[PBE+D3(BJ)] BaS2 (Cmcm), (001) face, 9.0 Å slab: calculated smallest direct gap = 1.258 eV